DFT results

formula & symmetry & system & functional & remark & result \\
\hline
monoclinic HfO2 & P21/c & N on O's site next to Y on Hf's site, charge -1, spin 1/2, on the O site with 4 Hf at a mean 2.20 Å, about C1 symmetry, nucleus: O with 3 Hf at 2.04 to 2.15 Å, 2.79 Å from the atom with the most spin & hybrid DFT (HSE06) & this charge is never the stable one & isotropic ¹⁷O hyperfine coupling a -8.67 MHz; axial ¹⁷O hyperfine coupling b (A∥ = a + 2b) -5.80 MHz; quadrupole coupling eQVzz/h of ¹⁷O -0.68 MHz; field-gradient asymmetry η 0.60; net spin on the atom (in its Voronoi cell) 0.033 electrons; net s spin on the atom (in its PAW sphere) 0.001 electrons \\
beta-Ga$_{2}$O$_{3}$ & - & Ga-site Re, charge +1, spin 3/2, on the Ga site with 6 O at a mean 2.00 Å, about Cs symmetry, nucleus: O with 2 Ga at 1.86 to 1.98 Å and 1 Re at 2.00 Å, 2.0 Å from the atom with the most spin, mean of 2 alike & DD-PBE0 on HSE06 geometries & - & isotropic ¹⁷O hyperfine coupling a -1.80 MHz; axial ¹⁷O hyperfine coupling b (A∥ = a + 2b) -3.26 MHz; quadrupole coupling eQVzz/h of ¹⁷O 5.10 MHz; net spin on the atom (in its Voronoi cell) 0.115 electrons \\
α-Al2O3 & R-3c & Os on Al's site, charge +1, spin 1, about C1 symmetry, nucleus: O with 3 Al at 1.85 to 2.00 Å and 1 Os at 1.99 Å, 1.99 Å from the atom with the most spin & r²SCAN on HSE06 geometries & not fully relaxed; in a test radical the isotropic part was over 25% off the all-electron value & isotropic ¹⁷O hyperfine coupling a -5.23 MHz; axial ¹⁷O hyperfine coupling b (A∥ = a + 2b) -4.91 MHz \\
monoclinic ZrO2 & P21/c & W on Zr's site, charge 0, spin 1, about C1 symmetry, nucleus: O with 2 Zr at 2.05 to 2.13 Å and 1 W at 2.06 Å, 2.06 Å from the atom with the most spin & r²SCAN on HSE06 geometries & in a test radical the isotropic part was over 25% off the all-electron value & isotropic ¹⁷O hyperfine coupling a -2.15 MHz; axial ¹⁷O hyperfine coupling b (A∥ = a + 2b) -2.52 MHz \\